First-principles data

PBEsol+DMFT at 600 K with a fixed double counting, paramagnetic predicts that monoclinic HfTi5N4 [#12] has a DMFT gap in the paramagnetic phase of 0.0 eV, a DMFT mass enhancement of 1.20, a Sommerfeld constant per formula unit calculated within DMFT of 15.3 mJ/(mol K²), a maximum instantaneous local moment along a single axis (DMFT) of 1.56 μB and a largest dynamically screened local magnetic moment along a single axis in the paramagnetic phase (DMFT) of 0.14 μB. the RPA on formation and cohesion (on r2SCAN's orbitals) gives tetragonal BeTiN2 [#115] (remark: from hcp Ti) an ACFDT-RPA formation energy of -1.17 eV per atom. DFT-r2SCAN predicts that monoclinic Li3RuO4 [#13] has an E_f of -1.8 eV per atom. r2SCAN+rVV10 gives InAlSe2S [P3m1] a volume of 24 Å3/atom. DFT-r2SCAN predicts that rhombohedral Ba2Cu6Ga11 [#166] has an E_f of -0.2 eV per atom. DFT-r2SCAN predicts that CaCuSb [P63/mmc] has a net magnetization of 0.0 μB per atom. DFT-r2SCAN predicts that the (213) surface of tetragonal CrH2 (chromium dihydride) [#139] has an electron work function of 4.0 eV. r2SCAN+rVV10 gives orthorhombic IrO(AsO4) [#19] a crystal density of 6.51 g/cc, a formation energy ΔEcp relative to the most competing phases of 128 meV/atom and an atomisation energy per atom of 4.49 eV per atom.